First-principles data

- bixbyite In2O3 (space group Ia-3), C on O's site next to Sn on In's site, in its lowest form at each charge: r²SCAN (remark: the supercell may bias an open shell's anisotropy; not checked against measurements) slope of the formation energy with tensile biaxial strain in the (001) plane (charge 0, minimum over orientations) -58 meV/%, slope of the formation energy with tensile biaxial strain in the (001) plane (charge 0, maximum over orientations) -1 meV/%, slope of the formation energy with tensile strain under uniaxial stress along [110] (charge 0, minimum over orientations) -26 meV/%, slope of the formation energy with tensile strain under uniaxial stress along [110] (charge 0, maximum over orientations) 3 meV/%